Computed values

## fluorinated bixbyite In$_{2}$O$_{3}$(111) surface with 3.4 bridging F/nm², etch step HF(g) → F (on 1 In) + H (on 1 O) (HF splitting its H-F bond, starting over In and O), simulation cell of 1.78 nm²
r2SCAN+rVV10 results
remark: charges from the smooth valence density
total Bader charge of the atoms that came from the gas (with the products adsorbed): -0.06 e

## TiO$_{2}$(101) (anatase, clean surface), etch step COF2(g) → COF (on 1 O and 1 Ti) + F (on 1 Ti) (COF2 breaking its C-F bond), simulation cell of 1.16 nm²
r2SCAN+rVV10 results
remark: charges from the smooth valence density
total Bader charge of the atoms that came from the gas (with the products adsorbed): -0.08 e